DFT results

| crystal | symmetry | method | result |
|---|---|---|---|
| Cs5TlBr6 (cesium thallium bromide) | C2/m | r2SCAN+rVV10 | energy above hull 47 meV/atom; cohesive energy 3.09 eV/atom; density 4.15 g/cm³; formation energy with spin-orbit coupling -1.812 eV/atom |
| Ca(SCN)2·4H2O | P3221 | r2SCAN+rVV10 | bulk over shear modulus 2.46; longitudinal sound speed 4.69 km/s; transverse sound speed 2.41 km/s; mean sound speed 2.70 km/s; Debye temperature 354 K; minimum lattice thermal conductivity 1.0 W/(m K) |
| intermetallic Ca2Ag4In5 | Immm | DFT (r2SCAN) | interband ε2 (3 eV) 9.3; interband ε2 (5 eV) 3.3 |
| C18H15FN2O2 | P-1 | r2SCAN+rVV10 | nearest neighbours (C–H) 1.08 Å; nearest neighbours (C–O) 1.22 Å; nearest neighbours (N–N) 1.33 Å; nearest neighbours (C–N) 1.35 Å; nearest neighbours (C–F) 1.36 Å; nearest neighbours (C–C) 1.38 Å |